Computed values

| formula | system | method | remark | Eb ((In_Hf–Fᵢ)× formed from In_Hf× + Fᵢ×, positive means attraction) [eV] |
|---|---|---|---|---|
| monoclinic HfO₂ | Fᵢ-In_Hf pair | PBE0 | In_Hf–F_i(0) can rearrange into a lower defect; the host may rearrange around In_Hf–F_i(0); In_Hf–F_i can rearrange into a lower defect; the host may rearrange around F_i(0); F_i can rearrange into a lower defect | 1.76 |